formula, space group, case, functional, remark, result
Si(100)-2×1 slab with the dangling bond of every dimer atom saturated by one H, -, "reaction Si-H* + SiMe3(NHSiMe3) → Si-SiMe3* + SiMe3(NH2) (ligand exchange on a hydrogen-ended surface), 1.18 nm² cell", rev-vdW-DF2//r2SCAN+rVV10, not checked against measurements, "pre-reaction adsorption energy (negative = energetically favorable) -0.52 eV; reaction energy with reactants and products at infinite separation 0.18 eV; ΔE (separated reactants → adsorbed products, before desorption) -0.21 eV; energy of desorption of the volatile reaction product 0.39 eV"
single Pd adatom on free-standing monolayer h-BN with a six-atom ring vacancy, -, -, r2SCAN+rVV10, this method missed its lab check, "E_ads at the most favorable site, referenced to the isolated atom, positive for binding 5.81 eV; energy at the most stable site relative to bulk Pd -1.37 eV; energy relative to an adatom on the pristine sheet at its deepest site -4.51 eV"
ZnInGaO4, R3m, "Se on O's site, ordered model, (1 Ga + 3 Zn)-coordinated O site, neutral, averaged over directions", r2SCAN + T-matrix and Boltzmann transport, "this method missed its lab check; the real, disordered material conducts heat much less well", defect density threshold for 10% suppression of κph at T = 300 K 2.7e+19 cm^-3; defect density threshold for 50% suppression of κph at T = 300 K 8.7e+20 cm^-3
"thermal ALD of Ir on Ir(111) from Ir(C2H4)2Cp, then O3, then H2", -, "doses: 10 Pa for 2 s then 100 Pa for 10 s then 100 Pa for 10 s, with 5 s purges", a mean-field microkinetic model on optB88-vdW//rev-vdW-DF2 (worse than guessing on published processes), "this model missed its lab check; the model has no sink for the precursor's carbon, so any that stays limits growth", T_min of the ALD window (scan range 50–400 °C) 200 °C
gas-phase reaction Cr(iPr-amd)3 + H2O → Cr(OH)(iPr-amd)2 + HiPr-amd, -, "iPr-amd: N,N'-diisopropylacetamidinato", transition-state theory on PBE0-D3(BJ), not checked against measurements; the saddle lies below the separated products; the barrier from the reactants' complex may be much higher, log10 of the reaction frequency per molecule (s⁻¹) in 100 Pa of co-reactant at 200 °C -4.3; log10 of the reaction frequency per molecule (s⁻¹) in 100 Pa of co-reactant at 300 °C -3.3; log10 of the reaction frequency per molecule (s⁻¹) in 100 Pa of co-reactant at 400 °C -2.5
Sn segregated at the Σ3 (112)[1-10] symmetric tilt grain boundary in fcc Rh, -, one solute atom per 0.71 nm², DFT (PBEsol), only its sign in r2SCAN was checked against measurements, "solute-induced change in the work of separation per solute atom in the Rice-Wang model, lowest-energy site on either fracture surface (negative = embrittling) -1.47 eV"
a-SiO₂ (4.1 OH/nm²), -, "C atom (bonded to 3 H and Al; one of 2 alike) of intact adsorbed AlMe2Cl, coverage 0.69 per nm²", HSE06 ΔSCF on r2SCAN+rVV10 geometries, "its lab check passed, but had no case like this; one small patch, and a learned potential made the glass; the surface is metastable, as it has a lower form", C 1s XPS peak position on a binding-energy scale zeroed at the adsorbate-free surface's vacuum level and calibrated with one measured line 288.54 eV
an isolated pair of neutral Co and Ta atoms, -, "lowest electronic state found, relative to the separate atoms", scalar-relativistic MP2, "not checked against measurements; lacks spin-orbit coupling, which matters here; far from CCSD(T), as second order isn't enough", interatomic potential at 1.2 Å 36.27 eV; interatomic potential at 1.3 Å 17.27 eV; interatomic potential at 1.4 Å 6.092 eV; interatomic potential at 1.5 Å 0.003 eV; interatomic potential at 1.6 Å -3.494 eV
isolated system of one neutral iron atom and one neutral lead atom, -, lowest electronic state found, scalar-relativistic r2SCAN, -, energy of the second-lowest electron configuration found relative to the lowest at r = 1.6 Å 0.30 eV; energy of the second-lowest electron configuration found relative to the lowest at r = 1.8 Å 0.01 eV; energy of the second-lowest electron configuration found relative to the lowest at r = 2 Å 0.12 eV; energy of the second-lowest electron configuration found relative to the lowest at r = 2.2 Å 0.11 eV; energy of the second-lowest electron configuration found relative to the lowest at r = 2.4 Å 0.09 eV
the aqueous cleavage of the Ge-Ge bond of GeH2(OH)-GeH3 (a cluster model of germanium) by OH⁻, -, "3 further explicit waters, etchant at 1 mol/L, associative path", ωB97M-V/C-PCM//B3LYP-D4, this method missed its lab check, Gibbs free energy of the product complex relative to the separated reactants at 25 °C 17.3 kJ/mol
first transition state (TS1) along the pathway by which H₃PO₄ breaks the In–N bond of InCl₂(H₂O)-NH₂ (a cluster representing InN) in water, -, "3 further explicit waters, etchant at 1 mol/L, a path on which the metal first binds the new group; at this point: In-O forms", ωB97M-V/SMD//B3LYP-D4, -, WBI of the In–N bond to the leaving group 0.40; IAO-derived charge of the indium center 1.34 e; charge of the departing N atom in the intrinsic atomic orbital basis -0.82 e; In-O WBO (bond being formed) 0.06
bare molybdenum(110), -, "reaction MoO2Cl2 → MoO2Cl2* (between the inhibitors) at a full inhibitor layer of C6H6 (bound by C6H6 → C6H5* + ½ H2; 2.6 per nm²), 1.54 nm² cell", rev-vdW-DF2//r2SCAN+rVV10, "not checked against measurements; the inhibitors move aside, over an unknown barrier", "reaction energy before product desorption, relative to the separated reactants -1.77 eV"
wurtzite GaN with In on 41.7% of the cation sites, -, "stress-free, one quasi-random Ga28In20N48 cell, uniform polarization reversal through the layered hexagonal structure", r2SCAN meta-GGA, not checked against measurements, "ferroelectric switching barrier 404.2 meV per formula unit; ΔE between final and initial polarization states, E_final − E_initial, with dopants kept on their original sites -0.4 meV per formula unit; spontaneous polarization Ps (half the switched charge along c) 121.1 μC/cm2"
dissociation of adsorbed CH₃CCH into adsorbed CH₃CC and H on the Al/Ni-terminated NiAl(110) surface, -, -, optB88-vdW//rev-vdW-DF2, not checked against measurements, reaction energy at infinite separation of the adsorbed species 0.42 eV
gaseous SbMe2(OiPr), -, -, PBE0-D3(BJ), -, "Sb-C bond length (central atom to ligand) 2.149 Å; Sb-O bond length (central atom to ligand) 1.979 Å; q(Sb) of the central atom, IAO 0.98 e; Bader partial charge on the Sb centre 1.35 e"
indium-doped wurtzite GaN (4.17% of cation sites), -, "stress-free, one quasi-random Ga46In2N48 cell, lowest unconstrained path found for polarization reversal in 48 formula units", DFT (PBEsol), not checked against measurements, ferroelectric switching barrier 111.7 meV per formula unit
Ru, -, substitutional platinum, DFT (PBEsol), this method missed its lab check, "relaxation volume ΔV_rel 1.5 Å³; formation energy sensitivity to equibiaxial tensile strain in the (001) plane, ∂E_form/∂ε -39 meV/%; formation energy change per unit tensile strain under [100] uniaxial stress -14 meV/%"
Al(CH₃)₃/Ni(111) adsorption system, -, -, rev-vdW-DF2, "this method missed its lab check on binding energies; some starts fell apart, so it may be short-lived", harmonic Gibbs free energy of adsorption at 10 Pa and 200 °C -0.16 eV; harmonic Gibbs free energy of adsorption at 10 Pa and 300 °C 0.12 eV; harmonic Gibbs free energy of adsorption at 10 Pa and 400 °C 0.38 eV
RhSi, Pnma, 0.2 at.% excess Si, PBEsol + dilute-defect thermodynamics, the same calculation in r2SCAN missed its lab check on diffusion in compounds, "apparent activation energy for diffusion parallel to c by the Si vacancy mechanism at 300 °C, formation and migration energies combined 5.47 eV; Q_eff (Si interstitial, ∥ c, 300 °C), formation plus migration 1.96 eV"
CuAu₃, Pm-3m, r2SCAN structure, r2SCAN + spin-orbit coupling + Boltzmann transport with a constant mean free path, the same calculation in r2SCAN missed its lab check, "ordinary Hall effect (OHE) coefficient at 295 K (weak field, negative for electrons) -0.744 ×10⁻¹⁰ m³/C"
gaseous MnMe(CO), -, name: carbonyl(methyl)manganese, ωB97M-V//ωB97X-D3(BJ), spin-contaminated, Mn(4s) character of the attached electron's orbital at the anion's equilibrium geometry 47 %; Mn(3d) character of the attached electron's orbital at the anion's equilibrium geometry 43 %; proportion of the added electron's orbital lying outside the occupied shells of the free atoms at the optimized anion geometry 7 %; root-mean-square radius of the excess electron's orbital at the optimized anion geometry 2.1 Å
the gas-phase ion-pair formation e⁻ + SiF3(OSiMe3) → SiF2(OSiMe3)⁺ (rearranged) + F⁻ + e⁻, -, -, PBE0-D3(BJ)//ωB97X-D3(BJ), not checked against measurements, 0 K thermochemical threshold energy 9.55 eV
c-In₂O₃, -, "fluorine in an interstitial position complexed with germanium on the indium site, charge 0, on the In site with 6 O at 2.18 Å", r2SCAN meta-GGA, -, QTAIM charge of a single O atom 0.8 Å away from the defect centre -1.29 e; QTAIM charge of a single In atom 2.0 Å away from the defect centre 1.99 e; QTAIM charge of a single O atom 2.3 Å away from the defect centre -1.29 e; QTAIM charge of a single In atom 2.4 Å away from the defect centre 2.00 e; mean Bader charge per atom for 2 O atoms lying 2.7 Å from the defect center -1.29 e; QTAIM charge of a single O atom 2.8 Å away from the defect centre -1.28 e
bare α-Al2O3(0001), -, "ordered monolayer of the thiol C11H24OS (R-SH → RS* + H*, R = 11-hydroxyundecyl, H* on a surface anion), 2.56 molecules per nm², 1 per cell", r2SCAN+rVV10 on rev-vdW-DF2 geometries, this kind of calculation missed its lab check; such changes were mostly too negative, coating-induced work function change Δφ from the vacuum level shift under flat-band conditions 0.57 eV
bulk InAs (F-43m) in which 3.7% of the indium sites are occupied by carbon (impurity density 6.6×10²⁰ cm⁻³), -, "periodic array of neutral dopants, at the undoped r2SCAN+rVV10 lattice, no spin-orbit coupling", r2SCAN meta-GGA, not checked against measurements; its carriers are neither clearly free nor bound, EV(doped) − EV(undoped) with the host cores aligned -0.028 eV; Bloch character retained by the valence band edge 94 %; C character at the top of the valence band 0.2 %
c-BAs, -, "hydrogen in an interstitial position complexed with the boron vacancy, in its lowest form at each charge", DD-r2SCAN, not checked against measurements, "lowest eigenvalue of the elastic dipole tensor in charge state -1, with the Fermi level at the VBM (positive for lattice expansion) -3.7 eV; second-largest principal value of the elastic dipole tensor Pij at q = -1 with the Fermi level at the valence band edge (positive sign for expansion) 2.1 eV; largest principal value of the elastic dipole tensor in charge state -1 with the Fermi level at the VBM (positive for lattice expansion) 5.8 eV"
AlN, -, "calcium on the aluminum site, net spin 2 μB at charge +1 and 1 μB at charge 0", DD-r2SCAN, -, donor level (+/0) above Ev 1.00 eV; donor ionization energy (+/0) 5.65 eV
Sn-alloyed anatase TiO₂ with 7 Sn on the Ti sublattice per 8 formula units, -, "one quasi-random cell, stress-free, space group P-42m, the ideal anatase cell's axes a ≤ b", r2SCAN+rVV10, not checked against measurements, a-axis lattice constant 3.959 Å; unit cell parameter b 3.959 Å; c-axis length 10.170 Å; cell volume divided by the number of formula units 39.85 Å³
reaction Al(CH3CH(CH2)CH3)3* + Ti(N(CH3)2)2Cl2* → Al(CH3CH(CH2)CH3)3Cl* + Ti(N(CH3)2)2Cl* on Al-terminated γ-TiAl(110), -, -, rev-vdW-DF2, -, "dTS(Ti-Cl), breaking bond 3.53 Å; Al-Cl bond length in the transition state (forming bond) 2.49 Å; magnitude of the imaginary vibrational wavenumber at the saddle point, slab kept rigid 33 cm^-1; net Bader charge of the adsorbate at the transition state -2.01 e; zero-point energy contribution to the forward activation barrier -0.06 eV"
the gas-phase dissociative ionization e⁻ + SiH3(CH2tBu) → SiH2(CH2tBu)⁺ + H + 2 e⁻, -, -, PBE0-D3(BJ)//ωB97X-D3(BJ), not checked against measurements, 0 K thermochemical threshold energy 10.45 eV
"monoclinic HfO₂, space group P21/c, with Sc on 6.25% and W on 3.12% of cation sites", -, "stress-free, one quasi-random Hf29Sc2WO64 cell", HSE06 hybrid DFT, not checked against measurements, shortest pseudocubic lattice parameter 5.119 Å; intermediate pseudocubic lattice constant 5.164 Å; largest pseudocubic lattice parameter 5.299 Å
regular Hf-O bond near the interface of HfO2/nitrided SiO2 on Si(001), -, "1.1 Å into the amorphous SiO2 from interface 2, the first interface of SiO2 with HfO2, total charge 0, reaction: Hf-O + H2O → Hf-OH + H-O", HSE06 hybrid DFT, one path at one site in one model; the end is hardly a minimum; no saddle lies above both ends; not checked against measurements, reverse activation energy 0.00 eV